| Formula | Symmetry | Case | Theory | Remark | Result |
|---|---|---|---|---|---|
| a free-standing (001) film of 6 cation layers cut from polar orthorhombic (Pca21) ZrO2 | - | polar axis c, 1×2 cell, with 2 × (OH⁻ added on the positive face and H⁺ added on the negative face), doped with 1 Sn for Zr per 53 Å² cell, dopants in the outermost cation layer at the polarization's negative face | r2SCAN on r2SCAN+rVV10 geometries | not checked against measurements | solution energy (taking up rutile SnO2 and giving off monoclinic ZrO2) 0.197 eV per Sn |
| La on Hf's site in a stack of amorphous HfO2 between Ru(0001) electrodes | - | 5.4 Å from the electrode's outer plane at interface 1, in the amorphous HfO2, at a site bonded to 8 O, 10.5×10¹³ per cm² | r2SCAN | one site in one model | charge state at the electrode's Fermi level -1 e; number of Bader electrons that the electrode gains from the defect -0.42; Bader charge of the La atom 2.13 e; length of the La atom's shortest bond, to O 2.330 Å |
| bromine-modified germanium (100) (starting surface: clean, p(2×2) asymmetric dimers, amount added: 4.7 atoms/nm²) | - | recoil ejection of Br from the surface, kick along the outward normal to the Br atom, which has 1 Br-Ge bond to the surface and is outermost, 1.28 nm² cell at 0 K, one trajectory after a recoil of 3.774 eV | r2SCAN molecular dynamics | - | force pulling the Br back (at 17.5 fs) 2.08 eV/Å; force pulling the Br back (at 39.27 fs) 1.78 eV/Å; force pulling the Br back (at 66.81 fs) 1.30 eV/Å; force pulling the Br back (at 101.7 fs) 0.55 eV/Å; force pulling the Br back (at 137.7 fs) 0.27 eV/Å |
| Ar at the Σ7 (21-30)[0001] symmetric tilt grain boundary in hcp Ru | - | one solute atom per 0.61 nm² | RPBE | the same calculation in r2SCAN missed its lab check | segregation energy from a substitutional site in bulk Ru (negative if bound) (most stable site) -3.00 eV |
| gas-phase abstraction from Ta(CH$_3$)$_3$Cl$_2$ by CF$_3$ to form Ta(CH$_2$)(CH$_3$)$_2$Cl$_2$ and CHF$_3$ | - | - | r2SCAN-D4//ωB97X-D3(BJ) | the same calculation in ωB97M-V missed its lab check on transition metals' reaction enthalpies | reaction enthalpy at 298 K -33.2 kJ/mol |
| zinc-blende AlAs | F-43m | $\mathrm{C_{As}}$, charge -1, Td symmetry, local vibrational mode: the 3rd highest of 4, mostly of atoms other than the defect's C, degenerate, in a phonon gap | HSE06 at r2SCAN's lattice | its lab check passed, but had no case like this | harmonic wavenumber (64-site cell, one k-point) 290 cm-1 |
| TaN (tantalum nitride) | P-6m2 | suspended (0001)-oriented film, 0.72 nm in thickness,, 5 atomic layers, both faces Ta-terminated, with 6.7 F atoms/nm² adsorbed in an ordered layer on the top face | PBEsol on rescaled r2SCAN geometries | functionals differ widely on its moments | density of states at the Fermi level (per atom of the conductor) 0.315 states/(eV atom) |
| wurtzite AlN with Mg on 16.7% of the cation sites and Zr on 16.7% of the cation sites | - | (0001) film at +2% biaxial strain, one quasi-random Al32Mg8Zr8N48 cell, uniform polarization reversal through the layered hexagonal structure | r2SCAN | the same calculation in r2SCAN+rVV10 missed its lab check; real films switch at far lower fields | intrinsic coercive field from the path's steepest slope (forward) 16.6 MV/cm; intrinsic coercive field from the path's steepest slope (backward) 15.9 MV/cm |
| wurtzite GaN | - | ($\mathrm{Al_{Ga}}$–$\mathrm{Mn_{Ga}}$) defect complex, charge +1, spin 3/2, about C1 symmetry, nucleus: Mn with 4 N at 1.87 to 1.93 Å, part of the defect and with the most spin | HSE06 | transition-metal guests' couplings missed their lab check; the orbital term is left out, and may be large | isotropic ⁵⁵Mn hyperfine coupling a -85.9 MHz; axial ⁵⁵Mn hyperfine coupling b (A∥ = a + 2b) -27.2 MHz |
| a parallel bilayer of CdI2-type PbBr2 in AbC AbC stacking | - | sites lettered from the bottom, anions in capitals | rev-vdW-DF2 | not checked against measurements; sensitive to the choice of valence shells | interlayer spacing between the facing atomic planes 2.942 Å |
| pristine Cu$_2$O (111) facet | - | surface Cu atom (bonded to H and 2 O; 0.6 Å below the adsorbate-free surface's top heavy atom) beside reacted SiH4 (split into SiH3 (on Cu and O) and H (on Cu)), coverage 0.81 per nm² | r2SCAN on r2SCAN+rVV10 geometries | another termination may be more stable; the surface is metastable, as it has a lower form; includes a rearrangement of the slab; other products may be lower | Bader charge of Cu (ground state) 0.54 e; Bader charge of Cu (with the core hole, counting its charge) 1.07 e |
| (110) face of bare tantalum | - | ordered monolayer of the alcohol C18H38O (R-OH → RO* + ½ H2, R = octadecyl), 3.72 molecules per nm², 2 per cell | optB88-vdW on rev-vdW-DF2 geometries | not checked against measurements; noisy by about 0.05 eV | work function of the uncoated surface 4.99 eV |